Computed values

| Compound | Space group | Case | Method | Remark | Result |
|---|---|---|---|---|---|
| BaAuSn(11-20) surface | P63/mmc, hexagonal | 9.4 Å thick film | DFT-HSE06 | - | work function Φ 3.51 eV |
| La3N2S | P-3m1 | (11-20) surface, 9.5 Å film | optB88-vdW | - | computed band gap 0.00 eV |
| Sc4ZrRh5(110) surface | P4/mmm, tetragonal | 9.1 Å thick film | optB88-vdW | doubtful: it includes the strain energy of another functional's geometry | surface energy γ 1.76 J m⁻² |
| Cs2NaFeCl6 double perovskite(110) surface | - | 7.3 Å thick film | DFT-HSE06 | - | mean NN distance 2.653 Å; geometric slab thickness excluding atomic radii 6.833 Å; minimum interatomic distance 2.263 Å |
| CrPt5(010) surface | Cmmm, orthorhombic | 5.8 Å thick film | DFT-HSE06 | - | net magnetization 0.58 Bohr magnetons per atom |
| ordered Zn0.5Cd0.5Se | Pmn21, orthorhombic | - | DFT-r2SCAN | - | E_f -0.73 eV per atom |
| BaIn2Ga(010) surface | Amm2, orthorhombic | 10.1 Å thick film | DFT-PBEsol | doubtful | DOS within ~0.2 eV of EF 0.486 states/eV per atom |
| Rh2Pt9Au | P4/mmm, tetragonal | - | r²SCAN-L | - | DOS within ~0.4 eV of EF 1.518 states/eV per atom |
| NbPd9Ag2 | P4/mmm, tetragonal | Cd at the Ag position, substitution level 1/4 | DFT-HSE06 | - | DOS within ~0.4 eV of EF 0.489 states/eV per atom |
| La3SnO3 | C2/m, monoclinic | In at the Sn position, substitution level 1/4 | PET-OMat-S (machine-learned potential) | - | energy of substitution 0.71 eV |
| Sc3HfSn2C2 | P3m1, trigonal | - | DFT-r2SCAN | - | DOS within ~0.2 eV of EF 0.323 states/eV per atom |
| gamma-Nb4N3 | I4/mmm | Ag substituting for Nb (5-fold site), 1 in 20 | DFT-HSE06 | - | energy of substitution 3.66 eV |
| inverse Heusler Fe2CoSi(110) surface | F-43m, cubic | 7.8 Å thick film | HISS | - | work function Φ 4.87 eV |
| Hf2TaSSe5 | Cm, monoclinic | - | HSE06+D3(BJ) | doubtful: it includes the strain energy of another functional's geometry | E_f -1.33 eV per atom |
| Ti3Ru(010) surface | Cmcm, orthorhombic | 8.8 Å thick film | DFT-PBEsol | - | work function Φ 4.20 eV |
| Pd9GaSn2 | P4/mmm, tetragonal | Zn at the Pd position (site 4 of 4), 2.78% Zn doping | DFT-PBEsol | - | DOS within ~0.4 eV of EF 0.483 states/eV per atom |